crystal & system & theory & remark & stable charge across the gap of In0.5Ga0.5As [e] \\
\hline
As dangling bond (backed by one Al, one Ga and one In) with added OH near the interface of Al2O3 on As-terminated In0.5Ga0.5As(001) & 1.1 Å into the In0.5Ga0.5As from interface 1, the upper As-terminated (001) face of In0.5Ga0.5As against Al2O3 & r2SCAN meta-GGA & one site in one model; shallow levels aren't counted; a lower structure may be missing; the passivant doesn't stay bonded at the defect; the defect moves or rebonds away from this site & 0.00 \\